[DFT (PBEsol)] CuMg4Mo6N12 (space group P312): ΔEf = -0.7 eV atom⁻¹
[DFT (r2SCAN)] rhombohedral BaMn3S4 (space group R-3m): maximum magnetic moment on an individual atom = 4.39 Bohr magnetons, saturation magnetisation μ_0M_s = 0.00 T, min(E_non-FM) − EFM = -62 meV per magnetic atom
[r²SCAN+rVV10] rhombohedral BiSi2O4 (space group R-3m): ΔEf = -2.5 eV atom⁻¹
[r²SCAN+rVV10] orthorhombic BiRuF7 (space group Pnma): computed Eg = 0.9 eV